Pt₃O₄ (Pm-3n)
functional: SevenNet-l3i5 (machine-learned potential)
formation energy: -0.43 eV/atom
expt.: Pt3O4 (cubic): formation enthalpy -163 kJ/mol, or -0.241 eV/atom

MgCd3Ga5 (Fmm2)
functional: r2SCAN meta-GGA
formation energy: 0.07 eV/atom

Zr2IrCo (Cmcm)
functional: DFT (PBEsol)
formation energy: -0.58 eV/atom

KCNSe (Pbcm)
functional: r2SCAN meta-GGA
formation energy: -0.45 eV/atom

TaSn2S4Se2 (Cm), sheet, 1 layer
functional: HSE06+D3(BJ)
remark: doubtful: it includes the strain energy of another functional's geometry
formation energy: -0.51 eV/atom

Cu₅NiSe₈ (F-43m)
functional: r2SCAN meta-GGA
formation energy: -0.10 eV/atom

Ni₆Cu₅Al (Immm)
functional: HSE06 hybrid DFT
remark: doubtful: it includes the strain energy of another functional's geometry
formation energy: -0.01 eV/atom

TiCrAlC (P-6m2)
functional: MACE-MPA-0 (machine-learned potential)
formation energy: -0.45 eV/atom

AlGa₃Bi₄S₈ (P-1)
functional: MACE-MPA-0 (machine-learned potential)
formation energy: -0.51 eV/atom

PbCd2Se3 (C2/c)
functional: r2SCAN+rVV10
formation energy: -0.66 eV/atom

V₇Mo₂ (C2/m)
functional: HSE06 hybrid DFT
remark: doubtful: it includes the strain energy of another functional's geometry
formation energy: -0.07 eV/atom

Ba₂BiAs₅ (Cm)
functional: DFT (PBEsol)
formation energy: -0.61 eV/atom